With hybrid DFT (HSE06), we obtain for Cr3 Mg1 O9 (11-2) [Cc] (outermost layer half a layer of O, subsurface MgO and CrO, from the bulk band edges) an E<sub>vac</sub> − E<sub>VBM</sub> of 7.3 eV.

Calculations on Ca1 O4 Ru1 (111) [Pbcn] (outermost layer half a layer of O, subsurface O, half a layer of O and 2 O, from the bulk band edges) with hybrid DFT (HSE06) yield an E<sub>vac</sub> − E<sub>VBM</sub> of 7.3 eV.

With DFT (r2SCAN), we obtain for Cu3 La4 Mo1 O12 (100) [P2<sub>1</sub>/m] (outermost layer O, subsurface Cu, MoO<sub>4</sub> and 2 O, from the bulk band edges) an E<sub>vac</sub> − E<sub>VBM</sub> of 6.2 eV.

Calculations on Ag1 Al1 Te4 Zn2 (110) [I-42m] (outermost layer Te, subsurface 2 Zn, from the bulk band edges) with r²SCAN+rVV10 yield an E<sub>vac</sub> − E<sub>VBM</sub> of 5.4 eV.